Compound  Space group  System  Theory  Remark  Surface energy σ [J m⁻²]
(1 0 0)-oriented Al4 As1 Ga1 Sb4 surface  #44  8.6 Å film  r²SCAN+rVV10  -  0.75
(1 0 1)-oriented In1 Pd4 Y5 surface  #123  10.3 Å film  r2SCAN  doubtful: the cells may differ in a second way, such as a distortion that only some of them made, so their differences needn't come from the stated change  1.42
(11-20)-oriented C2 Ga1 Zn1 Zr4 surface  #187  8.2 Å film  HSE06  doubtful: it includes the strain energy of another functional's geometry  1.96
Sr2Cu3Al6  P-62m  (10-10) surface, 20.1 Å film  PET-MAD-S 1.6 (machine-learned potential)  -  0.98
(1 0 0)-oriented Sb1 Sc4 Te3 surface  #139  11.6 Å film  HSE06  doubtful: it includes the strain energy of another functional's geometry  0.32
(0 0 1)-oriented Nb1 Ta5 W6 surface  #71  6.8 Å film  r2SCAN  -  3.19
(11-20)-oriented Ni1 O6 Ru1 Sr1 surface  #149  7.5 Å film  SevenNet-l3i5 (machine-learned potential)  -  0.67
(1 0 0)-oriented Fr1 K2 Nb1 O4 surface  #121  16.2 Å film  HSE06  -  0.33
(1 0 0)-oriented Cr1 Ru1 Ta6 surface  #139  8.9 Å film  PBEsol  -  2.88
Mn2Ga3  P4/m  (110) surface, 8.5 Å film  HISS  doubtful: it includes the strain energy of another functional's geometry  0.88
RuIrCuAl  P4mm  (110) surface, 6.1 Å film  r2SCAN  -  2.26
Zr2Ti2N3  C2/m  (001) surface, 10.2 Å film  HSE12  doubtful: it includes the strain energy of another functional's geometry  2.11
CaPd2Au4  I4/mmm  (101) surface, 8.4 Å film  r²SCAN+SOC  doubtful: it includes the strain energy of another functional's geometry  1.22
(1 1 0)-oriented Au1 Cu1 surface  #141  12.0 Å film  r²SCAN+D3(BJ)-ATM  -  1.55
(0 1 0)-oriented Ga2 Se1 Te2 surface  #9  7.0 Å film  r2SCAN  -  0.50
(1 0 0)-oriented Mg1 Se4 Te1 Zn4 surface  #44  8.2 Å film  LDA  doubtful: it includes the strain energy of another functional's geometry  0.55
(0 0 1)-oriented Al3 Ga2 N5 surface  #139  10.3 Å film  PBEsol  -  1.55
(0 1 0)-oriented Cd1 Cs1 Li1 O2 surface  #2  11.2 Å film  SCAN+rVV10  doubtful: it includes the strain energy of another functional's geometry  0.69
(11-20)-oriented Hg2 S1 Te2 Zn1 surface  #156  4.4 Å film  r2SCAN  -  0.14
(1 0 0)-oriented Ge1 Ir1 surface  #62  11.1 Å film  LDA  doubtful: it includes the strain energy of another functional's geometry  2.45
(11-20)-oriented C4 Mo1 Ti2 Zr1 surface  #160  4.7 Å film  r²SCAN+D3(BJ)  -  3.78
(1 1 0)-oriented Mo2 Nb1 W1 surface  #216  6.7 Å film  r²SCAN+SOC  -  3.15
(0 1 0)-oriented Au2 P1 Rb1 Se4 surface  #23  16.0 Å film  PBEsol  -  0.11
(1 0 0)-oriented Cd4 Mn1 S4 Se1 surface  #82  18.3 Å film  MACE-MPA-0 (machine-learned potential)  -  0.64
(1 0 0)-oriented Ag4 Al3 surface  #12  11.0 Å film  HSE06  doubtful: it includes the strain energy of another functional's geometry  1.02
(1 0 0)-oriented Ac2 Cs1 F7 surface  #65  7.8 Å film  r2SCAN  -  0.39
GaAl4PAs4  Imm2  (010) surface, 10.0 Å film  PBEsol  -  0.83
(1 0 0)-oriented Ni6 Se2 Sn1 surface  #107  7.3 Å film  r2SCAN  -  1.28
(1 0 0)-oriented Co1 Ni1 Pd1 Pt1 surface  #119  7.5 Å film  HSE06  doubtful: it includes the strain energy of another functional's geometry  1.61
(11-20)-oriented Lu1 Po2 Tl1 surface  #166  4.4 Å film  r2SCAN  -  0.30
V3Al  Fm-3m  (110) surface, 8.5 Å film  PET-OMAD-S (machine-learned potential)  -  2.20
IrCo4Pt  P-3m1  (10-10) surface, 9.0 Å film  PBEsol  -  2.61